## tetragonal ZrTi$_{2}$CuO in I4/mcm, #140
SevenNet-l3i5 (machine-learned potential) results
lowest ω$_{opt}$(Γ) (< 0 if imaginary): 83.80 cm-1

## tetragonal Ga$_{2}$Te$_{2}$Se in I4$_{1}$md, #109
LC-ωPBE results
remark: doubtful: the cell is unstable against strain in DFT
elastic constant C$_{44}$: 17.40 GPa
Poisson's ratio from the Hill-averaged bulk and shear moduli: 0.301
longitudinal sound velocity v$_{l}$ (polycrystalline): 3.045 km s⁻¹
transverse wave speed c$_{T}$ in a polycrystalline solid: 1.626 km s⁻¹
elastic-constant Debye temperature T$_{D}$: 167.9 K